Task: estimate the DFT-r2SCAN result for Y$_{12}$Ni$_5$Al (Immm, No. 71).
Answer: interband ε$_2$ at 0.5 eV 59, interband ε$_2$ at 0.75 eV 46, interband ε$_2$ at 1 eV 40, interband ε$_2$ at 1.25 eV 31, interband ε$_2$ at 1.5 eV 25 and interband ε$_2$ at 2 eV 17